Computed values

reaction (CH3)2NNH2* → N(CH3)2* + NH2* on Mo(110) precovered with 1.1 PhMe per nm², 1.75 nm² cell
functional: harmonic transition-state theory on r2SCAN+rVV10//rev-vdW-DF2
remark: the same calculation in rev-vdW-DF2 missed its lab check on clean surfaces' barriers; any barrier to entering the layer is left out; may be too fast, as any rise to the separated fragments isn't counted
log₁₀ of the reaction probability per gas-surface collision at 300 °C, without blocking by the layer: 0.0

[WO₂(C₇H₄O₃)(OH)(H₂O)]⁻(aq), octahedral, singlet, ligand bound by 1 carboxyl O and 1 phenolic O; ligand, in any protonation state: salicylate
functional: ωB97M-V/SMD//B3LYP-D4 with 12 explicit outer waters
sum of IAO charges on the outer-shell water molecules: -0.08 e

zinc at the Σ5 (310)[001] symmetric tilt grain boundary in bcc tungsten, substituting on the most compressed W site, one solute atom per 0.79 nm²
functional: r²SCAN
remark: this method missed its lab check
impurity segregation energy with respect to the substitutional position in bulk W (negative = attractive): 0.08 eV

P-for-Ru substitution at the coincidence-type interphase boundary between (110)-oriented RuAl and (0001)-oriented Ti, most stable site, one solute atom per 1.26 nm², matched at 10:18 surface cells, rotated by 5.3°, Ti strained by -2.2% and -4.2%
functional: r²SCAN
remark: an idealized interface, with no sites tried inside the Ti
d_min(P-Ru) at the P solute: 2.43 Å
d_min(P-Al) at the P solute: 2.44 Å
d_min(P-Ti) at the P solute: 2.57 Å
site volume of the P solute from Voronoi tessellation: 14.5 Å³

gaseous Si(OH)(OCH3)2(CH2CH2CH3)
functional: ωB97X-D3(BJ)
permanent dipole moment: 1.64 D

AlN, Ge(Al)-Li(Al), charge +1, spin 1, about C1 symmetry, nucleus: Li with 4 N at 1.90 to 2.30 Å, part of the defect, 2.17 Å from the atom with the most spin
functional: HSE06
remark: the ground state is unsure
⁷Li isotropic hyperfine coupling constant: -2.38 MHz
axial component b of the ⁷Li hyperfine tensor (A∥ = A_iso + 2b): -1.65 MHz
⁷Li quadrupole coupling constant (QCC): 0.39 MHz
quadrupolar asymmetry parameter ηQ: 0.42
N↑ − N↓ in the atom's Voronoi cell: 0.072 electrons
net p-electron spin within the atom's projector augmented-wave sphere: 0.008 electrons

reaction Al(dmap)(CH3)2* → Al(CH3)2* + dmap* on Cu(111), dmap: 1-dimethylamino-2-propoxide
functional: rev-vdW-DF2
remark: this method missed its lab check; DFT didn't follow the whole path
transition-state energy relative to the adsorbed reactant: 1.08 eV
TS energy vs. gas-phase reactant: 0.13 eV

tetragonal SiO₂ (001) (P4₁2₁2), α-cristobalite structure, 20.7 Å slab, relaxed in the 1×1 cell, cut between atomic planes 0.79 Å apart, with O outermost on both sides, for the Si atom 2.06 Å below the outermost atom
functional: r²SCAN
remark: may depend on the slab's thickness; the slab may have begun to change phase, so it may depend on the thickness
z − z_bulk (z along the outward surface normal): 0.01 Å
lateral atomic relaxation from the bulk-truncated position: 0.51 Å
q_Bader: 3.27 e
shortest Si-O interatomic distance: 1.613 Å

amorphous In-Ga-Zn oxide (In:Ga:Zn = 1:3:2), O atom (bonded to 1 In and 2 Ga; 2.96 Å from the defect) at interstitial H (charge -1; as H on metal; nearest metals In at 1.9 Å, Ga at 1.9 Å, Zn at 2.0 Å, Ga at 3.1 Å and Ga at 3.3 Å)
functional: r²SCAN
remark: such values missed their lab check; a learned potential made the glass; usually not the lowest form at this charge
oxygen-17 quadrupolar coupling C_Q: -2.35 MHz
ηQ: 0.82

amorphous gallium-zinc oxide (5:1 Ga:Zn), Ga atom (bonded to 4 O; to 5 O without the defect; 2.39 Å from the defect) at an O vacancy (charge 0; the missing O was bonded to 3 Ga; nearest metals Ga at 1.5 Å, Ga at 1.7 Å, Ga at 2.4 Å, Ga at 3.1 Å and Ga at 3.4 Å)
functional: LAK on r2SCAN geometries
remark: such values missed their lab check; a learned potential made the glass
C_Q (e²qQ/h) of ⁷¹Ga: -25.8 MHz

slab model of the orthorhombic Pbcn Hf₀.₅Zr₀.₅O₂ (100) surface (free-standing, 6 cation layers), indexed on a 4.9 × 5.7 × 5.2 Å cell, Hf and Zr in alternate planes, with 1 × (O replaced by 2 F) on each face per 30 Å² cell
functional: r2SCAN on r2SCAN+rVV10 geometries
remark: not checked against measurements
γ_surf (mean of both faces, relative to the crystal and free HF and H2O at 0 K): 0.4 J/m^2
energy with respect to the bulk monoclinic (P21/c) phase and isolated HF and H₂O molecules at 0 K: 241.6 meV per cation
energy of the parent bulk crystal relative to the bulk monoclinic (P21/c) phase: 107.4 meV per cation
magnitude of the vacuum potential step across the slab: 0.00 eV

reaction Al(acac)(CH3)* → Al(acac)* + CH3* on Al/Cu-terminated θ-CuAl2(101), acac: acetylacetonate
functional: rev-vdW-DF2
Al-C bond length in the transition state (breaking bond): 2.61 Å
absolute value of the transition-state imaginary frequency, frozen slab: 100 1/cm
net Bader charge of the adsorbate at the transition state: -1.01 e
zero-point energy correction to the forward activation energy: -0.04 eV

SiH₃CH₃ adsorbate on a tetragonal MoSi₂(112) slab with Si termination and a pre-existing Mo adlayer of 19.4 atoms nm⁻², 1.24 nm² cell
functional: optB88-vdW//rev-vdW-DF2
remark: the same calculation in rev-vdW-DF2 missed its lab check on clean surfaces; an adsorbed state may be short-lived; it may split as it lands
E_ads (negative if bound): -2.08 eV

surface reaction HI(ads) + Cl(ads) → HCl(ads) + I(ads) on Rh(111) bearing 6.0 preadsorbed Cl per nm², 1.01 nm² cell
functional: RPBE//rev-vdW-DF2
remark: not checked against measurements
energy change of the surface reaction, each species adsorbed on its own: -0.64 eV

adsorbate-free GaN(101̄0), ordered monolayer of the phosphonic acid C11H25O3P (R-PO(OH)2 → RPO3H* + H*, R = undecyl, H* on a surface anion), 4.06 molecules per nm², 2 per cell
functional: r2SCAN+rVV10 on rev-vdW-DF2 geometries
remark: this kind of calculation missed its lab check; such changes were mostly too negative; protons moved, so the layer isn't quite the equation's product
work function change upon coating (vacuum level shift, no band bending): 0.61 eV

acid hydrolysis of the Si–O bond in the SiO₂ cluster model Si(OH)F₂-OSiH₃ by aqueous H₃O⁺, 4 further explicit waters, etchant at 1 mol/L, associative path
functional: ωB97M-V/SMD//B3LYP-D4
remark: this method missed its lab check; probably too high, as the hydronium must stay beside the bond
electronic energy of the entrance-channel complex relative to the separated-reactant asymptote: -33.8 kJ/mol
relative electronic energy of TS1 (Si–O bond forming, separated reactants = 0): -15.7 kJ/mol
electronic energy of adduct IM1 with respect to the separated reactants: -34.0 kJ/mol
electronic energy of TS2 (H transfer) relative to the separated reactants: -9.7 kJ/mol
electronic energy of the second reaction intermediate (adduct) measured from the reactants at infinite separation: -18.3 kJ/mol
electronic energy of the third transition state (hydrogen transfer) with respect to the separated reactants: -8.0 kJ/mol

C vacancy with added 3 H near the interface of nitrided SiO2 on the polar faces of 4H-SiC, 3.8 Å into the 4H-SiC from interface 1, the Si face, (0001), of 4H-SiC against nitrided SiO2
functional: HSE06
remark: one site in one model; this method missed its lab check
isotropic Si-29 hyperfine coupling constant of the atom with the largest spin density, charge state 0: -316.7 MHz

hexagonal TaN (P6̄m2), Fe diffusion via vacancies, on Ta's site, paired with a vacancy of Ta
functional: optB86b-vdW on r2SCAN geometries
remark: the same calculation in r2SCAN missed its lab check
activation energy for diffusion with a frozen-in vacancy concentration: 2.78 eV

dimerized Si(100)-(2×1) with one terminal Si-I bond per dimer atom, etch step (*Si)2(*SiI)SiI + MeOH(g) → (*Si)2(*SiI)Si(OCH3) + HI(g) (MeOH replacing I), 1.18 nm² cell
functional: r2SCAN+rVV10
remark: includes the strain of a crowded layer
ZPE correction to Ea (adsorbed state → TS): -0.08 eV
ZPE(TS) − ZPE(separated reactants): -0.07 eV
ΔZPE_ads (before reaction): 0.01 eV
ZPVE term in ΔEr (sep. reactants → sep. products): -0.10 eV

cubic Sc2O3 (Ia-3), Re on Sc's site, on the 8a site with 6 O neighbours at a mean 2.12 Å
functional: HSE06
E_ZPL (electron capture, initial charge +2): 3.43 eV
relaxation energy for electron capture in charge state +2: 1.01 eV
mean energy of the phonons coupled to electron capture by a center of charge +2: 85 meV
lower bound to the Huang-Rhys S factor for electron capture at a centre in charge state +2: 11.9
classical ΔEb for nonradiative electron capture at charge +2: 1.46 eV
luminescence band maximum for radiative capture of an electron by the defect with charge +2: 2.43 eV

non-crystalline In–Ga–Zn oxide with [In]:[Ga]:[Zn] = 1:4:1, In atom (bonded to 6 O; 3.90 Å from the defect) at interstitial H (charge -1; as H on metal; nearest metals Ga at 1.6 Å, Zn at 1.8 Å, Ga at 2.8 Å, Ga at 2.9 Å and Ga at 3.0 Å)
functional: LAK on r2SCAN geometries
remark: such values missed their lab check, which had only other elements; a learned potential made the glass; usually not the lowest form at this charge
¹¹⁵In C_Q: 61 MHz

bare Ru(0001) surface, C atom (bonded to 3 H and Si; one of 6 alike) of intact adsorbed SiMe3(NHSiMe3), coverage 0.99 per nm²
functional: r2SCAN ΔSCF on r2SCAN+rVV10 geometries
remark: not checked against measurements; at best metastable, as a reacted form is lower; the hole is probably overscreened in this small cell; a charge-transfer final state, so the main line may lie higher
core-level C 1s binding-energy shift (relative to C bonded to 3 H and Si in gaseous SiMe3(NHSiMe3), after adding the adsorbate-free surface's work function): 0.10 eV

amorphous gallium-zinc oxide (1:2 Ga:Zn), O atom (neighbours Zn at 1.88 Å (which has 4 O), Zn at 1.89 Å (3 O), Zn at 1.91 Å (4 O); 3.21 Å from the defect) at an O vacancy (charge 0; the missing O was bonded to 1 Ga and 3 Zn; nearest metals Zn at 1.6 Å, Zn at 1.7 Å, Ga at 1.8 Å, Zn at 2.3 Å and Zn at 3.5 Å)
functional: r2SCAN ΔSCF
remark: not checked against measurements; a learned potential made the glass
O 1s core-level binding energy shift relative to the O average in the defect-free film: -0.73 eV

ZrBr₃ adsorbed on the ZrAl₃(110) surface, D0₂₃ structure, Al-terminated
functional: detailed balance with unit sticking on optB88-vdW//rev-vdW-DF2
remark: the same calculation in rev-vdW-DF2 missed its lab check on binding energies
log10 of the thermal desorption rate constant k_des in s⁻¹ at 200 °C: -13.7
log10 of the thermal desorption rate constant k_des in s⁻¹ at 300 °C: -8.3
log10 of the thermal desorption rate constant k_des in s⁻¹ at 400 °C: -4.5